DFT results

Ti$_{2}$HfCN$_{2}$ (space group P3m1, trigonal)
functional: vdW-DF2
E$_{f}$: -1.60 eV atom⁻¹

Ge$_{3}$Si$_{3}$N$_{8}$ (space group P$\bar{6}$, hexagonal), uniaxially strained by +1% along [0001]
functional: GGA-PBEsol
electron effective mass: 0.36 m_e